Calculated properties

ZrGeO4 (P21/c) by GGA-PBE -> transverse sound velocity vt of the polycrystalline aggregate 4.225 km/s, θD from the mean sound velocity 623.8 K